{"compound": "TiOCl", "space_group": "Pmmn", "system": "at 300 K", "method": "r²SCAN+U+rVV10", "κ_lat [W/(m K)]": 10, "isotopically pure lattice thermal conductivity [W/(m K)]": 10, "phonon thermal conductivity κph in grains of size 100 nm [W/(m K)]": 7.0, "lattice component of thermal diffusivity [mm²/s]": 5.0, "ρc_v [MJ/(m³ K)]": 2.00, "heat-capacity-weighted mean anharmonic linewidth relative to frequency (%)": 2.1}
{"compound": "PbCl2-type barium fluoride", "system": "at 300 K", "method": "DFT (r2SCAN)", "lattice thermal conductivity κL in the a direction [W/(m K)]": 1.7, "lattice thermal conductivity along [010] [W/(m K)]": 1.6, "c-axis phonon thermal conductivity kph [W/(m K)]": 1.5, "expt.": "BaF2 (fluorite, Fm-3m): thermal conductivity = 12 W/(m K) (300 K), thermal conductivity = 0.12 W/(cm K) (single crystal, 273 K)"}
{"compound": "baddeleyite-type tantalum oxynitride", "system": "at 600 K", "method": "DFT (r2SCAN)", "lattice thermal conductivity κL in the a direction [W/(m K)]": 11, "lattice thermal conductivity along [010] [W/(m K)]": 11, "c-axis phonon thermal conductivity kph [W/(m K)]": 11}
{"compound": "cubic Ag₃TaTe₄", "space_group": "P-43m", "system": "at 300 K", "method": "r²SCAN+rVV10", "κ_lat [W/(m K)]": 2.3, "isotopically pure lattice thermal conductivity [W/(m K)]": 2.4, "phonon thermal conductivity κph in grains of size 100 nm [W/(m K)]": 1.2, "lattice component of thermal diffusivity [mm²/s]": 1.9, "ρc_v [MJ/(m³ K)]": 1.25, "heat-capacity-weighted mean anharmonic linewidth relative to frequency (%)": 2.1}